Simulation summary

| crystal | space group | method | energy of mixing from IrI3 and IrBr3 in the C2/m structure [meV/atom] |
|---|---|---|---|
| Br5IIr2 | P1, #1 | rev-vdW-DF2 | 6.967 |